Calculated properties

When a surface O atom (bonded to H and Si, and to W of the adsorbate; donating an H bond to O; 0.2 Å below the adsorbate-free surface's top heavy atom) beside intact adsorbed WO2Cl2 on α-cristobalite SiO2(101) surface with 4.9 single silanol groups per nm² (adsorbed at an areal density of 0.61/nm²) is calculated with r2SCAN on r2SCAN+rVV10 geometries, the Bader charge of O (ground state) is -1.50 e and the Bader charge of O (with the core hole, counting its charge) is -0.92 e.
When a Ga dangling bond (backed by two Sb and one O) near the interface of Al2O3 on Ga-terminated GaSb(001) (0.2 Å into the GaSb from interface 1, the upper cation-terminated (001) face of GaSb against Al2O3, total charge +1, reaction: Ga-H + H on an anion → bare Ga + H2) is calculated with r2SCAN (remark: one path at one site in one model; the reactants have a lower arrangement; not checked against measurements), the forward barrier is 0.27 eV and the reaction energy (final less initial state) is 0.13 eV.
We ran r2SCAN+rVV10 on the reaction Zr-O + CH3OH → Zr-OCH3 + H-O of one molecule with one Zr-O bond in amorphous ZrO2 (at one 2.01 Å bond picked for a low transition state, with the attacked Zr bonded to 7 O, and the leaving O to 2 Zr at an angle of 150° to the bond, in the product) (remark: a learned potential made the glass; other bonds change too; the molecule falls apart with no barrier) and found that its distance from the attacked Zr to the leaving O is 4.05 Å, its distance from the attacked Zr to the molecule's O is 2.31 Å, its distance from the molecule's O to the transferred H is 2.09 Å and its distance from the leaving O to the transferred H is 0.97 Å.
When Hf0.5Zr0.5O2:Ba (Pca2₁, 3.12% cation-site substitution, 1.56% of O sites vacant for charge balance) ((001) film, εxx = εyy = +3%, single SQS cell (Zr16Hf15BaO63), lowest unconstrained switching pathway found, 32 f.u. switched) is calculated with LDA (remark: not checked against measurements), the switching barrier is 32.0 meV per formula unit.
When F incorporated interstitially just under the mixed Ni–Si termination of NiSi(010) (axis convention b < a < c, θ(F) = 1.7 nm⁻², preferred site between 2.15 and 4.3 Å deep) is calculated with RPBE on rescaled rev-vdW-DF2 geometries (remark: the same calculation in rev-vdW-DF2 missed its lab check on pure metals), the absorption energy (F taken from gaseous HF minus ½ H2, negative if exothermic) is 3.16 eV and the energy relative to F on the surface is 4.54 eV.
When a defect pair of germanium incorporated on the gallium sublattice and lithium incorporated on the gallium sublattice (Ge_Ga–Li_Ga) in alpha-GaN (charge +1, spin 1, about C1 symmetry, nucleus: Ga with 4 N at 1.92 to 1.95 Å, 3.88 Å from the atom with the most spin) is calculated with HSE06 (remark: the isotropic part lacks core polarization), the isotropic ⁶⁹Ga hyperfine coupling a is -52.5 MHz and the axial ⁶⁹Ga hyperfine coupling b (A∥ = a + 2b) is 0.69 MHz.
When vacancy-mediated migration of sodium in intermetallic NbAl3 (space group I4/mmm) (Al-site species + V_Al pair, chemical-potential range cut off by elemental precipitation or spontaneous vacancies, stability against other compounds not imposed) is calculated with optB86b-vdW on r2SCAN geometries (remark: the same calculation in r2SCAN missed its lab check; an upper bound; diffusion in real samples may be far faster), the activation energy of diffusion with equilibrium vacancies (Nb-rich) is 2.88 eV and the activation energy of diffusion with equilibrium vacancies (Al-rich) is 3.44 eV.
When a surface Hf atom (bonded to 6 O, and to C of the adsorbate; 0.8 Å below the adsorbate-free surface's top heavy atom) beside intact adsorbed AlMe3 on clean (-111) face of HfO2 in the monoclinic phase (adsorbed at an areal density of 0.76/nm²) is calculated with r2SCAN+rVV10, the shortest bond length Hf-O is 2.08 Å, the longest bond length Hf-O is 2.26 Å and the bond length Hf-C (to the adsorbate) is 2.52 Å.
When Cu_Au at the (111) CTB in Au (space group Fm-3m) is calculated with r2SCAN (VASP) (remark: not checked against measurements), the segregation energy (on the site nearest the fault plane, negative if bound) is 0.016 eV and the segregation energy (on the lowest site near the fault, negative if bound) is 0.010 eV.
We ran PBEsol (partly with r2SCAN force constants) + T-matrix and Boltzmann transport on rhenium incorporated on the magnesium sublattice (Re_Mg) in MgO (magnesium oxide) (space group Fm-3m) (charge state +2, 3 unpaired electrons, free-carrier scattering neglected) (remark: the same calculation in r2SCAN missed its lab check on dopants that give free carriers; the defect's scattering is probably a little low; leaves out scattering by the defect's spin or reorientation) and found that its threshold defect concentration (lowering the lattice thermal conductivity at 300 K by 10%) is 1.6e+19 cm⁻³ and its threshold defect concentration (lowering the lattice thermal conductivity at 300 K by 50%) is 2.3e+20 cm⁻³.
When a Zn atom (neighbours O at 1.92, 1.97, 1.97 and 2.04 Å; nearest metal Zn at 2.67 Å; 3.81 Å from the defect) at interstitial H (charge +1; as a hydroxyl; nearest metals Ga at 2.4 Å, In at 2.6 Å, Zn at 2.9 Å, In at 3.1 Å and In at 3.2 Å) in a-InGaZnO (In:Ga:Zn = 5:1:6) is calculated with r2SCAN (remark: not checked against measurements; a learned potential made the glass; without the cell's charged background, about 0.2 eV higher per unit of positive charge; with the core hole its sign may differ), the initial-state Zn 1s binding-energy shift (relative to its element's mean in the defect-free film) is 0.01 eV and the initial-state Zn 1s binding-energy shift (relative to the same atom without the defect) is 0.27 eV.
We ran harmonic transition-state theory on RPBE//rev-vdW-DF2 on the reaction Ru(acac)2(CO)2* → Ru(CH3C(O)CHC(CH2)O)(acac)(CO)2* + H* on Ru(10-15) precovered with 1.2 acac per nm² (1.69 nm² cell, acac: acetylacetonate) (remark: any barrier to entering the layer is left out; may be too fast, as any rise to the separated fragments isn't counted) and found that its log10 of the reaction probability per collision from the gas (300 °C, if the layer doesn't block it) is -26.2.
When the surface reaction MoBr4* + H* → MoBr3* + HBr* on an Mo/Si-terminated tetragonal MoSi2(110) slab is calculated with rev-vdW-DF2 (remark: this method puts whole depositions too far uphill), the reaction energy (each species adsorbed separately) is 1.61 eV.
We ran r2SCAN on Cu on the Si site at the coincidence interface between tetragonal MoSi2(110) and Ti-terminated TiN(111) (A = 0.71 nm² per solute, coincidence lattice of 4:9 surface meshes, azimuthal rotation 0.1°, TiN strained by 0.9% and 0.6%) (remark: not checked against measurements; an idealized interface, with no sites tried inside the TiN; the conductor would break within itself first) and found that its free-surface segregation energy from a substitutional site in bulk MoSi2 (negative if bound) (solute on the TiN fracture surface) is 0.03 eV.
We ran HSE06 on r2SCAN geometries on an O atom (bonded to 2 In and 1 Ga; 3.39 Å from the defect) at interstitial H (charge -1; as a hydroxyl; nearest metals Ga at 2.4 Å, In at 2.6 Å, Ga at 2.8 Å, In at 3.0 Å and In at 3.1 Å) in non-crystalline In-Ga oxide of metal composition In:Ga = 2:1 (remark: such values missed their lab check; a learned potential made the glass; metals trap two of the electrons, and in HSE06 such forms are almost never as stable as charge +1) and found that its quadrupole coupling C_Q of ¹⁷O is 6.06 MHz.
We ran r2SCAN+rVV10 on the removal of one surface atom as WO2F2(g) on W(110), with half a layer of O in threefold hollows (2×1), after adsorbing 21.2 F per nm² (1.13 nm² cell) (remark: not checked against measurements; a rebuilt layer, which a real surface needn't reach; an upper bound) and found that its removal energy (at the easiest site found, with any ligands taken from the surface) is 2.63 eV.
We ran HSE06 ΔSCF on r2SCAN geometries on a hydroxyl's O at an O vacancy holding two H (charge +2) in amorphous In-Ga oxide (In:Ga = 1:5) (remark: a learned potential made the glass; without the cell's charged background, about 0.2 eV higher per unit of positive charge; some sites include a lasting rearrangement of the glass) and found that its core-level O 1s binding-energy shift (relative to its element's mean in the defect-free film, mean over 9 sites) is 1.49 eV, its core-level O 1s binding-energy shift (relative to its element's mean in the defect-free film, lowest of 9 sites) is 0.77 eV and its core-level O 1s binding-energy shift (relative to its element's mean in the defect-free film, highest of 9 sites) is 2.07 eV.
We ran LAK on r2SCAN geometries on an O atom (bonded to 1 In and 3 Zn; 2.62 Å from the defect) at an O vacancy holding one H (charge +1; as H on metal; the missing O was bonded to 1 In and 3 Zn; nearest metals In at 1.8 Å, Zn at 2.1 Å, Zn at 2.2 Å, Zn at 2.2 Å and In at 3.3 Å) in non-crystalline In-Zn oxide of metal composition In:Zn = 1:3 (remark: such values missed their lab check; a learned potential made the glass) and found that its quadrupole coupling C_Q of ¹⁷O is -1.41 MHz.
When the reaction SiClCH3* → CH3* + SiCl* on Si/Ti-terminated C54-TiSi2(131) (axes a < b < c) is calculated with harmonic transition-state theory on r2SCAN+rVV10//rev-vdW-DF2 (remark: the same calculation in rev-vdW-DF2 missed its lab check on barriers), the log10 of the forward rate constant in s⁻¹ (200 °C) is -3.1, the log10 of the forward rate constant in s⁻¹ (300 °C) is -0.5, the log10 of the forward rate constant in s⁻¹ (400 °C) is 1.4 and the log10 of the backward rate constant in s⁻¹ (300 °C, per site at unit coverages) is -0.1.
We ran r2SCAN-D4/SMD//B3LYP-D4 on the aqueous cleavage of the Si-N bond of SiF3-NHSi(NH2)3 (a cluster model of silicon nitride) by OH⁻ (3 further explicit waters, etchant at 1 mol/L, associative path) (remark: this method missed its lab check) and found that its Gibbs energy of the reactant complex relative to the separated reactants (25 °C) is 15.4 kJ/mol, its Gibbs energy of the first transition state relative to the separated reactants (Si-O forms and H transfer, 25 °C) is 28.7 kJ/mol, its Gibbs energy of the first intermediate relative to the separated reactants (adduct, 25 °C) is -65.0 kJ/mol, its Gibbs energy of the second transition state relative to the separated reactants (H transfer, 25 °C) is -16.0 kJ/mol, its Gibbs energy of the second intermediate relative to the separated reactants (adduct, 25 °C) is -23.4 kJ/mol and its Gibbs energy of the third intermediate relative to the separated reactants (adduct, 25 °C) is -34.2 kJ/mol.
We ran ωB97M-V/C-PCM//B3LYP-D4 on the aqueous cleavage of the Sc-N bond of ScCl2(H2O)-NHSc(OH)2(H2O) (a cluster model of ScN) by F⁻ (3 further explicit waters, etchant at 1 mol/L, a path on which the metal first binds the new group) (remark: this method missed its lab check; includes the metal's uptake of water; the metal may hold too few waters; forms with a further bridge, which can be much lower, were left out) and found that its Gibbs energy of the reactant complex relative to the separated reactants (25 °C) is -130.8 kJ/mol, its Gibbs energy of the first transition state relative to the separated reactants (Sc-F forms, 25 °C) is -93.1 kJ/mol, its Gibbs energy of the intermediate relative to the separated reactants (with the bond whole and a new group other than water on the metal, 25 °C) is -168.9 kJ/mol, its Gibbs energy of the second transition state relative to the separated reactants (Sc-N breaks and H transfer, 25 °C) is -93.4 kJ/mol and its Gibbs energy of the product complex relative to the separated reactants (25 °C) is -221.6 kJ/mol.
When an extra Co atom in amorphous Al2SiO5 (charge 0, mean over cells' lowest sites) is calculated with r2SCAN (remark: a learned potential made the glass), the Bader charge of Co is 0.21 e and the net spin moment is 1 μB.
When the reaction B-C + HBr → B-Br + H-C of one molecule with one B-C bond in amorphous SiBCN with 8 at.% H (Si28B24N54C8H10 model) (for cleavage of one typical 1.65 Å bond between the attacked B center with 2 N and 1 C ligands and a leaving C shared by 3 B and 1 Si at 103, 113 and 117 degrees to that bond) is calculated with PBE0-D3(BJ) on r2SCAN+rVV10 geometries (remark: the glass is a bond-switching model; this glass's gap and easiest reactions may be those of defects; the molecule splits at another bond first), the theoretical gap of the cell at Γ (in the product) is 4.11 eV.
We ran rev-vdW-DF2 on Al(C2H5)2Cl* on γ-TiAl(110) with Al termination (remark: this method missed its lab check on binding energies; some starts fell apart, so it may be short-lived) and found that its harmonic free energy of adsorption at 10 Pa (200 °C) is -0.11 eV and its harmonic free energy of adsorption at 10 Pa (300 °C) is 0.17 eV.